[rev-vdW-DF2] CH2C(CH2)N* dissociation to CH2CN* + CH2* on Si-precovered NiSi(111) (Ni/Si termination, 13.0 Si adatoms nm⁻²), cell cross-section 1.16 nm^2 (remark: not checked against measurements): ΔE_rxn (species adsorbed separately) = 0.14 eV
[DFT-r2SCAN] amorphous InGaZnO4 (a-InGaZnO4), H atom (of a hydroxyl; nearest O at 0.992 and 1.69 Å; its O has Ga at 1.93 Å (which has 3 O), In at 2.62 Å (6 O)) at interstitial H (charge -1; as a hydroxyl; nearest metals Ga at 2.2 Å, Zn at 2.3 Å, Ga at 2.7 Å, Ga at 2.7 Å and In at 3.0 Å) (remark: such values missed their lab check, which had only other elements; a learned potential made the glass; metals trap two of the electrons, and in HSE06 such forms are almost never as stable as charge +1): ²H C_Q = 0.216 MHz, ηQ = 0.07
[DFT-HSE06] corundum (Al2O3), As-for-O substitution (As_O), global-minimum configuration found for each charge state (remark: the supercell may bias an open shell's anisotropy; not checked against measurements): ε(+1/0) − E_VBM at ΔV/V = -1.5% (hydrostatic) = 3.842 eV, ε(+1/0) − E_VBM at ΔV/V = +1.5% (hydrostatic) = 3.832 eV, (+1/0) charge transition level above the VBM at -2% biaxial strain in the (001) plane = 3.650 eV, (+1/0) charge transition level above the VBM at +2% biaxial strain in the (001) plane = 3.767 eV, ε(+1/0) − E_VBM for the lowest-energy orientation under [100] uniaxial stress at -1% strain = 3.885 eV, ε(+1/0) − E_VBM for the lowest-energy orientation under [100] uniaxial stress at +1% strain = 3.848 eV
[r2SCAN with a full core hole] amorphous phase of In-Ga-Zn-O with 3:1:1 cation stoichiometry, O atom (of a hydroxyl; neighbours Ga at 2.15 Å (which has 5 O), In at 2.16 Å (5 O); H at 0.967 Å; 0.97 Å from the defect) at interstitial H (charge +1; as a hydroxyl; nearest metals Ga at 2.6 Å, In at 2.6 Å, In at 2.6 Å, In at 3.0 Å and Zn at 3.2 Å) (remark: such values missed their lab check; a learned potential made the glass): O K-edge NEXAFS onset shift referenced to the same atom without the defect = 1.34 eV, O K-edge absorption centroid shift relative to the same atom without the defect = 0.65 eV